Computed values

Within r²SCAN+SOC, the (100) surface of Lu2Ni2In (space group P4/mbm) (3.6 Å film) is found to have a work function Φ of 3.0 eV.
The (010) face of SrAgCrTe3 (strontium silver chromium telluride) (space group P21/m) (6.3 Å slab) was studied in DFT (PBEsol), where its work function Φ equals 3.9 eV.
Within DFT (PBEsol), the (110) surface of PdNi3 (space group P4/mmm) (7.3 Å film) is found to have a work function Φ of 5.0 eV.
The (11-20) surface of Sc4Pt3Ga (space group R-3m) (11.6 Å film) was studied in hybrid DFT (HSE06), where its work function Φ equals 3.8 eV.
Within DFT (r2SCAN), the (101) face of Hf-Cu-Ga compound Hf2Cu2Ga (space group P4/mbm) (13.2 Å slab) is found to have a work function Φ of 3.7 eV.
Within DFT (PBEsol), the (100) face of Nb-W-Mo compound NbW2Mo4 (space group I4mm) (7.9 Å slab) is found to have a work function Φ of 4.1 eV.
Within hybrid DFT (HSE06), the (010) face of Ca-Sc-Ni-Al compound CaScNi2Al4 (space group Amm2) (8.0 Å slab) is found to have a work function Φ of 4.0 eV.
Within DFT (r2SCAN), the (100) face of Hf-Pd-In compound HfPd4In3 (space group I4/mmm) (9.3 Å slab) is found to have a work function Φ of 4.5 eV.
Within optB88-vdW, the (100) face of ZrVSe4 (zirconium vanadium selenide) (space group P21) (11.1 Å slab) (remark: doubtful: the cells may differ in a second way, such as a distortion that only some of them made, so their differences needn't come from the stated change) is found to have a work function Φ of 5.4 eV.
Within r²SCAN+rVV10, the (001) surface of HfTaSi (space group I4/mmm) (21.7 Å film) is found to have a work function Φ of 3.3 eV.
The (101) face of Au5Ag4Ge (gold silver germanide) (space group P4/mmm) (8.6 Å slab) was studied in MS-B86bl, where its work function Φ equals 4.4 eV.
The (001) surface of Au6Ag5Cu (space group Immm) (18.2 Å film) was studied in SG4, where its work function Φ equals 4.6 eV.